According to MS1, TaCuGe2 [P4/mmm] has a formation energy of 0.03 eV/atom.

According to r2SCAN, BaRhPO6 [P312] has a formation energy of -1.90 eV/atom.

According to RPA@r²SCAN, PtAu2Al [I-4m2] (remark: doubtful: it includes the strain energy of another functional's geometry) has a formation energy of -0.36 eV/atom.

According to PBEsol, AgCu3Al4 [Cmmm] has a formation energy of -0.12 eV/atom.

According to r2SCAN, LuAlTa2O8 [Imm2] has a formation energy of -3.26 eV/atom.

According to PBEsol, NbRuNiAl [F-43m] has a formation energy of -0.43 eV/atom.

According to PBEsol, MoWSi2C4 [P3m1] has a formation energy of 0.19 eV/atom.

At the r²SCAN+D3(BJ)-ATM level, ordered MgS0.5Se0.5 [I-42d] (remark: doubtful: it includes the strain energy of another functional's geometry) shows a formation energy of -1.58 eV/atom.

According to PBEsol, KTaN2 [I-42d] has a formation energy of -0.98 eV/atom.

According to PBEsol, cadmium indium sulfide (CdIn2S4) [P-42m] has a formation energy of -0.60 eV/atom.

At the r2SCAN level, LaPtPb3 [I4mm] shows a formation energy of -0.47 eV/atom.

At the r2SCAN level, Ca2Co3Ag [R-3m] shows a formation energy of 0.08 eV/atom.